Computed values

monoclinic indium gallium zinc oxide (InGaZnO4) (P2/m), Al_Ga-V_Zn complex, with its cations ordered, net spin 1 μB at charge +1 and 0 μB at charge 0 by DD-r²SCAN + one-dimensional multiphonon theory with HSE06 coupling (remark: one charge is never the lowest (negative U); from an extrapolated curve; such values missed their lab check badly, and real capture can be far faster) → direct multiphonon capture cross-section at 300 K (hole capture at charge 0) 3e-15 cm²
monoclinic hafnium dioxide (P21/c), Al_Hf-V_O complex, on the O site with 3 Hf neighbours at a mean 2.08 Å, net spin 1 μB at charge 0 and 0 μB at charge -1, in a metastable form at charge -1 by HISS + one-dimensional multiphonon theory with HSE06 coupling (remark: such values missed their lab check badly, and real capture can be far faster) → direct multiphonon capture cross-section at 300 K (electron capture at charge 0) 5.4e-15 cm²
corundum (aluminium oxide), N_i, net spin 1 μB at charge +2 and 2 μB at charge +1 by r²SCAN + one-dimensional multiphonon theory with HSE06 coupling (remark: the same atoms are lower as another defect; a lower electronic state was found; from an extrapolated curve; such values missed their lab check badly, and real capture can be far faster) → direct multiphonon capture cross-section at 300 K (electron capture at charge +2) 7.6e-15 cm²
zincblende Si0.5Ge0.5 (F-43m), Zn_Si, an ordered alloy, net spin 1 μB at charge -1 and 0 μB at charge -2 by HSE06 + one-dimensional multiphonon theory (remark: other routes probably dominate; such values missed their lab check badly, and real capture can be far faster) → direct multiphonon capture cross-section at 300 K (electron capture at charge -1) 2.7e-22 cm², direct multiphonon capture cross-section at 450 K (electron capture at charge -1) 1.1e-20 cm², direct multiphonon capture coefficient at 300 K (electron capture at charge -1) 5.5e-15 cm³/s, activation energy of the capture cross-section near 300 K (electron capture at charge -1) 0.26 eV
wurtzite AlN (P63mc), Sb on N's site, net spin 0 μB at charge 0 and 1 μB at charge -1 by HSE06 + one-dimensional multiphonon theory (remark: from an extrapolated curve; such values missed their lab check badly, and real capture can be far faster) → direct multiphonon capture cross-section at 300 K (electron capture at charge 0) 2.7e-18 cm², direct multiphonon capture cross-section at 150 K (electron capture at charge 0) 7.3e-21 cm², direct multiphonon capture cross-section at 450 K (electron capture at charge 0) 3.8e-17 cm², direct multiphonon capture coefficient at 300 K (electron capture at charge 0) 5.8e-11 cm³/s, activation energy of the capture cross-section near 300 K (electron capture at charge 0) 0.19 eV
HfZrO4 (Pc), Si on Hf's site next to a vacancy of O, on the O site with 2 Hf + 1 Zr neighbours at a mean 2.11 Å, net spin 0 μB at charge 0 and 1 μB at charge -1, in a metastable form at charge 0 by HSE06 + one-dimensional multiphonon theory (remark: one vibration describes it poorly; near or past the s-wave limit, so it only shows fast capture; such values missed their lab check badly, and real capture can be far faster) → direct multiphonon capture cross-section at 300 K (electron capture at charge 0) 1.4e-13 cm², direct multiphonon capture cross-section at 150 K (electron capture at charge 0) 2.1e-13 cm², direct multiphonon capture cross-section at 450 K (electron capture at charge 0) 9.9e-14 cm², direct multiphonon capture coefficient at 300 K (electron capture at charge 0) 1.2e-06 cm³/s, activation energy of the capture cross-section near 300 K (electron capture at charge 0) -0.02 eV
β-gallia, Li_Ga-V_O complex, on the O site with 3 Ga neighbours at a mean 1.91 Å and the Ga site with 6 O neighbours at a mean 2.00 Å, net spin 1 μB at charge -1 and 0 μB at charge -2, in a metastable form at charge -2 by r²SCAN + one-dimensional multiphonon theory with HSE06 coupling (remark: one charge is never the lowest (negative U); such values missed their lab check badly, and real capture can be far faster) → direct multiphonon capture cross-section at 300 K (electron capture at charge -1) 6.6e-18 cm²
elemental silicon (Si), C_Si-Cl_i complex, net spin 0 μB at charge +1 and 1 μB at charge 0 by r²SCAN + one-dimensional multiphonon theory with HSE06 coupling (remark: from an extrapolated curve; near or past the s-wave limit, so it only shows fast capture; such values missed their lab check badly, and real capture can be far faster) → direct multiphonon capture cross-section at 300 K (electron capture at charge +1) 7.6e-13 cm²
gallium(III) nitride (GaN), Ge_Ga-Li_Ga complex, net spin 1 μB at charge 0 and 0 μB at charge -1 by r²SCAN + one-dimensional multiphonon theory with HSE06 coupling (remark: other routes probably dominate; such values missed their lab check badly, and real capture can be far faster) → direct multiphonon capture cross-section at 300 K (electron capture at charge 0) 6.7e-24 cm²
4H-SiC (P63mc), Ru on Si's site, on the hexagonal site of Si, net spin 0 μB at charge 0 and 1 μB at charge -1 by r²SCAN + one-dimensional multiphonon theory with HSE06 coupling (remark: from an extrapolated curve; such values missed their lab check badly, and real capture can be far faster) → direct multiphonon capture cross-section at 300 K (electron capture at charge 0) 6.8e-15 cm²
cuprite (dicopper oxide), H_i, net spin 1 μB at charge 0 and 0 μB at charge -1, in a metastable form at charge 0 by HISS + one-dimensional multiphonon theory with HSE06 coupling (remark: one vibration describes it poorly; from an extrapolated curve; other routes probably dominate; such values missed their lab check badly, and real capture can be far faster) → direct multiphonon capture cross-section at 300 K (hole capture at charge -1) 1.3e-23 cm²
m-zirconium oxide, Pd_Zr, net spin 0 μB at charge 0 and 1 μB at charge -1 by DD-r²SCAN + one-dimensional multiphonon theory with HSE06 coupling (remark: the host also self-traps holes; other routes probably dominate; such values missed their lab check badly, and real capture can be far faster) → direct multiphonon capture cross-section at 300 K (hole capture at charge -1) 4e-20 cm²
gallium(III) phosphide (GaP), Ir_Ga, net spin 1 μB at charge +1 and 0 μB at charge 0 by r²SCAN + one-dimensional multiphonon theory with HSE06 coupling (remark: the spin is unsure; from an extrapolated curve; such values missed their lab check badly, and real capture can be far faster) → direct multiphonon capture cross-section at 300 K (hole capture at charge 0) 4.5e-16 cm²
alpha-quartz silicon dioxide, Zr_Si-Zr_Si complex, net spin 0 μB at charge 0 and 1 μB at charge -1, in a metastable form at charge 0 by HISS + one-dimensional multiphonon theory with HSE06 coupling (remark: the same atoms are lower as another defect; the pair isn't bound at some charges; the carrier changes its orbital on the way; such values missed their lab check badly, and real capture can be far faster) → direct multiphonon capture cross-section at 300 K (electron capture at charge 0) 7.9e-15 cm²
beta-trisilicon tetranitride (P63/m), C_Si-V_N complex, on the N site with 3 Si neighbours at a mean 1.74 Å, net spin 1 μB at charge -2 and 0 μB at charge -3, in a metastable form at charge -3 by DD-r²SCAN + one-dimensional multiphonon theory with HSE06 coupling (remark: the same atoms are lower as another defect; the repulsion is overstated; such values missed their lab check badly, and real capture can be far faster) → direct multiphonon capture cross-section at 300 K (electron capture at charge -2) 6.5e-20 cm²
cubic diamond (carbon), S_C-H_i complex, net spin 1 μB at charge 0 and 0 μB at charge -1 by HSE06 + one-dimensional multiphonon theory (remark: such values missed their lab check badly, and real capture can be far faster) → direct multiphonon capture cross-section at 300 K (electron capture at charge 0) 8.2e-16 cm², direct multiphonon capture cross-section at 150 K (electron capture at charge 0) 1.1e-15 cm², direct multiphonon capture cross-section at 450 K (electron capture at charge 0) 7.1e-16 cm², direct multiphonon capture coefficient at 300 K (electron capture at charge 0) 1.4e-08 cm³/s, activation energy of the capture cross-section near 300 K (electron capture at charge 0) -0.01 eV
tetragonal strontium titanium oxide, Co_Ti, net spin 1 μB at charge 0 and 2 μB at charge -1, in a metastable form at charge -1 by HISS + one-dimensional multiphonon theory with HSE06 coupling (remark: the spin is unsure; a lower electronic state was found; depends on the cell's size; may include a distortion of the host itself; from an extrapolated curve; depends on where the coupling is taken; such values missed their lab check badly, and real capture can be far faster) → direct multiphonon capture cross-section at 300 K (electron capture at charge 0) 1.4e-18 cm²
bixbyite indium sesquioxide (Ia-3), Rh_In, on the In site with 6 O neighbours at a mean 2.18 Å, net spin 2 μB at charge +2 and 1 μB at charge +1 by HISS + one-dimensional multiphonon theory with HSE06 coupling (remark: the carrier changes its orbital on the way; from an extrapolated curve; other routes probably dominate; such values missed their lab check badly, and real capture can be far faster) → direct multiphonon capture cross-section at 300 K (electron capture at charge +2) 7.3e-24 cm²
hexagonal lanthanum(III) oxide (P-3m1), Ni_La, net spin 5 μB at charge +2 and 4 μB at charge +1 by DD-r²SCAN + one-dimensional multiphonon theory with HSE06 coupling (remark: the same atoms are lower as another defect; the spin is unsure; one vibration describes it poorly; the host also self-traps holes; from an extrapolated curve; such values missed their lab check badly, and real capture can be far faster) → direct multiphonon capture cross-section at 300 K (hole capture at charge +1) 2.8e-16 cm²
rutile stannic oxide, Ca_Sn, net spin 1 μB at charge -1 and 0 μB at charge -2 by DD-r²SCAN + one-dimensional multiphonon theory with HSE06 coupling (remark: the carrier changes its orbital on the way; other routes probably dominate; such values missed their lab check badly, and real capture can be far faster) → direct multiphonon capture cross-section at 300 K (electron capture at charge -1) 1.8e-22 cm²
magnesia (MgO), Cu_Mg, net spin 1 μB at charge 0 and 0 μB at charge -1 by r²SCAN + one-dimensional multiphonon theory with HSE06 coupling (remark: from an extrapolated curve; other routes probably dominate; such values missed their lab check badly, and real capture can be far faster) → direct multiphonon capture cross-section at 300 K (hole capture at charge -1) 1.6e-23 cm²
rhombohedral lanthanum aluminum oxide (R-3c), substitutional vanadium on the Al site, net spin 2 μB at charge 0 and 3 μB at charge -1 by DD-r²SCAN + one-dimensional multiphonon theory with HSE06 coupling (remark: such values missed their lab check badly, and real capture can be far faster) → direct multiphonon capture cross-section at 300 K (electron capture at charge 0) 1.9e-17 cm²
germanium (Ge), B_Ge-N_Ge complex, net spin 0 μB at charge 0 and 1 μB at charge -1 by DD-r²SCAN + one-dimensional multiphonon theory with HSE06 coupling (remark: the pair isn't bound at some charges; from an extrapolated curve; other routes probably dominate; such values missed their lab check badly, and real capture can be far faster) → direct multiphonon capture cross-section at 300 K (hole capture at charge -1) 1.8e-18 cm²
indium(III) phosphide (InP), In_P, net spin 2 μB at charge +2 and 3 μB at charge +1 by HSE06 + one-dimensional multiphonon theory (remark: the spin is unsure; from an extrapolated curve; other routes probably dominate; such values missed their lab check badly, and real capture can be far faster) → direct multiphonon capture cross-section at 300 K (electron capture at charge +2) 1.4e-18 cm², direct multiphonon capture cross-section at 150 K (electron capture at charge +2) 2.9e-20 cm², direct multiphonon capture cross-section at 450 K (electron capture at charge +2) 5.7e-18 cm², direct multiphonon capture coefficient at 300 K (electron capture at charge +2) 5.9e-11 cm³/s, activation energy of the capture cross-section near 300 K (electron capture at charge +2) 0.11 eV
gallium(III) arsenide (GaAs), N_As-V_As complex, net spin 1 μB at charge 0 and 0 μB at charge -1, in a metastable form at charge 0 by DD-r²SCAN + one-dimensional multiphonon theory with HSE06 coupling (remark: one charge is never the lowest (negative U); one vibration describes it poorly; from an extrapolated curve; near or past the s-wave limit, so it only shows fast capture; such values missed their lab check badly, and real capture can be far faster) → direct multiphonon capture cross-section at 300 K (hole capture at charge -1) 3.5e-14 cm²
c-boron nitride, C_N, net spin 0 μB at charge +1 and 1 μB at charge 0 by DD-r²SCAN + one-dimensional multiphonon theory with HSE06 coupling (remark: near or past the s-wave limit, so it only shows fast capture; such values missed their lab check badly, and real capture can be far faster) → direct multiphonon capture cross-section at 300 K (hole capture at charge 0) 8.1e-14 cm²
rutile (titania), Ir_Ti, net spin 1 μB at charge 0 and 0 μB at charge -1 by HISS + one-dimensional multiphonon theory with HSE06 coupling (remark: depends on the cell's size; depends on where the coupling is taken; such values missed their lab check badly, and real capture can be far faster) → direct multiphonon capture cross-section at 300 K (electron capture at charge 0) 7.4e-20 cm²
wurtzite ZnO (P63mc), Bi on Zn's site, net spin 1 μB at charge +2 and 0 μB at charge +1 by DD-r²SCAN + one-dimensional multiphonon theory with HSE06 coupling (remark: from an extrapolated curve; other routes probably dominate; such values missed their lab check badly, and real capture can be far faster) → direct multiphonon capture cross-section at 300 K (electron capture at charge +2) 6.4e-22 cm²